First-principles data

Crystal, Symmetry, Theory, Remark, Result
SnScLa2, "P4/mmm, No. 123", r²SCAN, -, ε1 at 633 nm -4.0; imaginary part of the dielectric function at 633 nm 19
Y2Zn, I4/mmm, r²SCAN, "metallic, and in good metals electrons carry most of the heat", "ratio of bulk modulus to shear modulus 1.50; longitudinal sound velocity 4.43 km/s; transverse wave speed cT 2.63 km/s; average elastic wave velocity vm 2.91 km/s; Debye temp. 291 K; κph,min 0.61 W m⁻¹ K⁻¹"
MoV5, "P-3m1, No. 164", r²SCAN, -, vanadium 3d occupation number per atom 3.9; EF-referenced center of mass of the occupied V 3d partial DOS -1.55 eV; molybdenum 4d occupation number per atom 5.5; EF-referenced center of mass of the occupied Mo 4d partial DOS -2.26 eV
Na2Mo4O13, P-1, r²SCAN, -, energy above hull (E_hull) 5 meV per atom; cohesive energy per atom 5.39 eV/atom; density 4.03 g/cm3